DD-r²SCANH with spin-orbit coupling run on ordered Ge0.5Si0.5O2 (No. 152) finished: calculated energy gap = 8.97 eV
DFT-r2SCAN run on intermetallic MnNi4 (No. 87) finished: maximum magnetic moment on an individual atom = 3.56 Bohr magnetons, magnetization = 1.36 T, abs(P(EF)) = 58 %, E(lowest non-FM order) − E(FM) = 57 meV per magnetic atom; vs expt.: Ni0.8Mn0.2 (alloy): ordered moment = 0.98 μB (for Mn, 96 K, in 20 kOe field, neutron diffuse scattering), saturation moment per atom = 0.43 μB (96 K, at elevated temperature, not extrapolated to 0 K, magnetization)
r²SCAN+D4 run on TiGe16Si15S48 (No. 1) finished: shear modulus G = 12 GPa, Young's modulus E = 30 GPa
DFT-r2SCAN run on lead cerium nitride PbCeN (No. 129) finished: K0 = 61 GPa
DFT-r2SCAN run on titanium aluminum nitride Ti3AlN (No. 63) finished: shear modulus G = 110 GPa, Young's modulus E = 268 GPa
DFT-r2SCAN run on Al3O3N (R-3m), interstitial C finished: single-atom carbon binding energy in the host = -7.13 eV, partial atomic volume of a single added C atom = 10.5 Å3, net spin moment change of the simulation cell after inserting one carbon atom = 0.00 Bohr magnetons
r²SCAN+D4 run on Al2Si2O5(OH)4 (No. 9) finished: K0 = 57 GPa; vs expt.: Al2Si2O5(OH)4 (kaolinite, P1): bulk modulus = 47.9 GPa
DFT-HSE06 run on calcium indium oxide Ca3In2O6 (No. 26) finished: calculated Eg^dir = 3.81 eV
DFT-r2SCAN run on titanium germanide Ti2Ge (No. 194) finished: magnetization M = 0.00 μB/atom
DFT-r2SCAN run on zirconium aluminum silicide Zr2AlSi (No. 38) finished: αV/3 at 300 K (r2SCAN, full QHA) = 7.5 10⁻⁶/K, fraction of the positive contribution to thermal expansion canceled by modes with negative Grüneisen parameters at 300 K (r2SCAN) = 0.00 %, minimum eigenvalue of the thermal expansion tensor at T = 300 K calculated with r2SCAN = 6.4 10⁻⁶/K, maximum coefficient of linear thermal expansion in any direction at 300 K (r2SCAN) = 8.2 10⁻⁶/K
DFT-r2SCAN run on yttrium platinum selenide Y7Pt2Se2 (No. 44) finished: average volume per atom = 25.6 Å^3/atom
DFT-r2SCAN run on ordered Ba0.5Ca0.5Nb2N4 (No. 162) finished: K0 = 95 GPa
r²SCAN+rVV10 run on La2SnO2S3 (Pnma) finished: magnetization M = 0.00 μB/atom
r²SCAN+rVV10 run on TlLuTe2 (R-3m) finished: K0 = 38 GPa
DFT-r2SCAN run on Na4GaTiGe2O8(PO4) (No. 9) finished: calculated energy gap = 3.34 eV
G₀W₀@r²SCAN run on barium strontium oxide Ba5SrO6 (No. 12) finished: calculated difference between the direct and fundamental G0W0 band gaps without excitonic effects = 0.00 eV
G₀W₀@r²SCAN (with r²SCAN's spin-orbit coupling added) run on cesium mercury selenide Cs2Hg3Se4 (No. 72) finished: calculated G0W0+SOC direct band gap = 2.61 eV, smallest vertical gap minus band gap by single-shot GW including spin-orbit effects = 0.00 eV
DFT-PBEsol run on calcium lanthanum cobalt arsenide CaLaCo4As4 (No. 123) finished: E_f = -0.72 eV/atom
r²SCAN, Reuss's bound at 300 K run on scandium selenide Sc3Se4 (No. 12) finished: BR (300 K, r2SCAN) = 54.7 GPa
DFT-r2SCAN run on KNF5(111) slab (No. 2) (remark: perhaps lowered by a distortion) finished: surface energy σ = 0.33 J m⁻²
DFT-r2SCAN run on neodymium tantalum oxide Nd3TaO7 (No. 63) (remark: 4f levels left out) finished: calculated energy gap = 3.94 eV
DFT-r2SCAN run on vanadium gallium carbide V3GaC (No. 63) finished: elongation of the Wulff shape = 1.05, flatness of the equilibrium crystal habit = 1.16, percentage of total facet area from the dominant form in the equilibrium morphology = 40 %, area-averaged γ of the equilibrium crystal shape (ECS) = 2.433 J m⁻², formation energy ΔEf for a 5 nm crystallite = -0.248 eV/atom, degree of sphericity of the equilibrium crystal habit = 0.92
r²SCAN+rVV10 run on lanthanum niobium oxide La3Nb8O24 (No. 12) (remark: with most of the surface rearranged) finished: elongation of the Wulff shape = 1.05, flatness of the equilibrium crystal habit = 1.01, percentage of total facet area from the dominant form in the equilibrium morphology = 29 %, area-averaged γ of the equilibrium crystal shape (ECS) = 1.22 J m⁻², formation energy ΔEf for a 5 nm crystallite = -3.046 eV/atom, degree of sphericity of the equilibrium crystal habit = 0.93
DFT-r2SCAN run on hafnium titanium silicide Hf2Ti3Si4 (No. 14), (20-1) facet finished: surface energy σ = 2.31 J m⁻²